[DD-PBE0] F on O's site in amorphous InGaZnO4 (cooled at 270 K/ps), at an O site originally bonded to Ga at 1.89 Å, Zn at 2.04 Å, Zn at 2.04 Å, Zn at 2.10 Å, Fermi level at the conduction band minimum, against ½F2 and ½O2 (remark: a learned potential made the glass; not checked against measurements; one site in one model; may include the glass's own relaxation): energy required to form the defect in charge state +1 = -0.76 eV